DFT results

- K3P (0001) (P6_3/mmc), slab thickness = 10.1 Å: PBE+D3 (remark: doubtful: it includes the strain energy of another functional's geometry) γ_surf 0.3 J m-2